Calculated properties

## a-InGaZnO (In:Ga:Zn = 2:3:1), In atom (bonded to 5 O; to 6 O without the defect; 2.33 Å from the defect) at an O vacancy (charge 0; the missing O was bonded to 2 In and 1 Ga; nearest metals In at 2.2 Å, In at 2.3 Å, Ga at 2.9 Å, In at 3.0 Å and Zn at 3.4 Å)
HSE06 on r²SCAN geometries results
remark: such values missed their lab check, which had only other elements; a learned potential made the glass; it may ionize in a larger cell; the sign means little, as η is near 1
QCC C_Q for In-115: 387 MHz

## bare Ru(0001), reaction Hf(NMe2)4 → Hf(NMe2)3* + NMe2* (Hf(NMe2)4 = tetrakis(dimethylamido)hafnium) at a full inhibitor layer of acetylacetone (enol) (bound by Hacac → C5H7O2* + ½ H2; 2.5 per nm²), 1.57 nm² cell, gas at 10 Pa
transition-state theory on rev-vdW-DF2//r²SCAN+rVV10 results
remark: not checked against measurements; from a constrained structure, not a true saddle; other bonds change too; the inhibitors move aside, over an unknown barrier; with estimated vibrations
log10 of the net rate per site in s⁻¹ at 150 °C, ignoring competing reactions: -16.1
log10 of the net rate per site in s⁻¹ at 250 °C, ignoring competing reactions: -14.3
log10 of the net rate per site in s⁻¹ at 350 °C, ignoring competing reactions: -13.0

## SnCu3 [P63/mmc, hexagonal], (10-10) top surface, current along [0001], single crystal with fully diffuse surfaces
r²SCAN + a Boltzmann size-effect model results
remark: not checked against measurements; its bulk resistivity comes from a calculation that missed its lab check
295 K resistivity of a 5 nm-thick film: 14.6 μΩ·cm
295 K resistivity of a 10 nm-thick film: 10.6 μΩ·cm
295 K resistivity of a 20 nm-thick film: 8.39 μΩ·cm

## amorphous SiO2 with 4.1×10¹⁴ OH/cm², reaction [C2H3O2]* + Ru(tmm)(CO)3 → [C2H3O2]Ru(tmm)(CO)2* + CO (Ru(tmm)(CO)3 = tricarbonyl(trimethylenemethane)ruthenium) at a full inhibitor layer of acetic acid (bound by AcOH + OH* → C2H3O2* + H2O; 3.4 per nm²), 1.45 nm² cell
HSE06-D3(BJ)//r²SCAN+rVV10 results
remark: not checked against measurements; one patch of a glass that a learned potential made; the slab has a lower form
energy change of reaction from isolated reactants to adsorbed products: 0.70 eV
ΔE, separated reactants → separated products: 0.88 eV

## hexagonal ZnO (P63mc) with Al substituting for 2.78% of the Zn atoms (1.2×10²¹ cm⁻³), periodic array of neutral dopants, at the undoped r2SCAN lattice, no spin-orbit coupling
LAK on r²SCAN geometries results
remark: not checked against measurements
EF − EC (undoped host with the same number of electrons in jellium): 1.185 eV

## amorphous Al2O3 with 7.2×10¹⁴ OH/cm², reaction [C2H5S]* + MoCl5 → Cl* + [C2H5S]MoCl4 at a full inhibitor layer of ethanethiol (bound by EtSH + OH* → C2H5S* + H2O; 4.5 per nm²), 1.11 nm² cell
rev-vdW-DF2//r²SCAN+rVV10 results
remark: not checked against measurements; one patch of a glass that a learned potential made; the slab has a lower form
energy change of reaction from isolated reactants to adsorbed products: -1.07 eV
ΔE, separated reactants → separated products: -0.73 eV

## amorphous In-Ga-Zn oxide (In:Ga:Zn = 2:1:1), In atom (bonded to 5 O at 2.03 to 2.38 Å), defect-free, quenched sample 1
r²SCAN results
remark: such values missed their lab check, which had only other elements; a learned potential made the glass
QCC C_Q for In-115: -232 MHz
asymmetry parameter η of the electric field gradient tensor: 0.28

## a polycrystalline θ-CuAl2 interconnect line with a 1 nm nonconducting liner, trench twice as deep as wide, 295 K, diffuse walls, grain length a third of the conductor's width
LAK + a Boltzmann-Landauer line model results
remark: not checked against measurements; some of the line model's inputs missed their lab checks; the grain boundaries' resistance may not be converged
line resistance per unit length at 12 nm trench width: 1720 Ω/μm